When ordered MgSn0.5Si0.5N2 in I-4, tetragonal (under biaxial strain of -3% in the (001) plane) is calculated with DSH, the computed band gap is 4.25 eV.
We ran HSE on CsCdAlP2 in C2/m, monoclinic and found that its computed smallest direct gap is 1.764 eV.